Compound & Symmetry & Method & Bulk modulus B$_0$ [GPa] \\
\hline
Ta$_3$NbV$_2$N$_6$ & P321 & PET-OMAD-S (machine-learned potential) & 294 \\